{"compound": "Al₁₂La₅", "space_group": "C2/m", "method": "r2SCAN", "formation energy from the elements [eV/atom]": -0.42}
{"compound": "CaSe", "space_group": "P6₃/mmc", "method": "HSE06", "computed direct band gap [eV]": 3.52, "experiment": "CaSe (phase not stated): smallest direct gap 4.9 eV (2 K, at X)"}
{"compound": "LuTaRu4Sn2", "space_group": "P4/mmm", "system": "(113) surface", "method": "r2SCAN", "work function [eV]": 3.94}
{"compound": "TiTaBi2", "space_group": "Cm", "method": "r2SCAN+rVV10", "volume [Å³/atom]": 22.4}
{"compound": "HfIn₂GeTe₆", "space_group": "P3", "method": "r2SCAN", "density [g/cm3]": 6.07, "formation energy with respect to competing phases [meV atom⁻¹]": 23, "atomization energy per atom [eV/atom]": 3.39}
{"compound": "(111̄)-oriented NbAu₂SbO₆ surface", "space_group": "C2/m", "method": "r2SCAN", "surface energy per unit area [J m⁻²]": 0.86}
{"compound": "BeFe₉Mn₆Ti₆Zr₂", "space_group": "R3̄m", "method": "r2SCAN", "largest atom-resolved magnetic moment [μB]": 2.76, "magnetic polarization J [T]": 0.89, "absolute value of the spin polarization at E_F [%]": 10}
{"compound": "VPd5", "space_group": "C2/m", "method": "r2SCAN", "largest atom-resolved magnetic moment [μB]": 1.84, "magnetic polarization J [T]": 0.23, "absolute value of the spin polarization at E_F [%]": 59, "E(lowest non-FM order) − E(FM) [meV per magnetic atom]": 33}
{"compound": "Ba₂OI₂", "space_group": "Ibam", "method": "r2SCAN", "density [g/cm3]": 4.95, "formation energy with respect to competing phases [meV atom⁻¹]": -40, "atomization energy per atom [eV/atom]": 4.37}
{"compound": "CoNa₃O₄", "space_group": "Pmn2₁", "method": "r2SCAN+U", "largest atom-resolved magnetic moment [μB]": 2.41, "magnetic polarization J [T]": 0.40, "E(lowest non-FM order) − E(FM) [meV per magnetic atom]": 2}
{"compound": "WBa₂O₃N", "space_group": "Immm", "method": "r2SCAN", "incompressibility [GPa]": 131}
{"compound": "In₃TlS₅", "space_group": "P2₁/m", "method": "r2SCAN", "shear modulus G [GPa]": 19, "elastic modulus [GPa]": 48}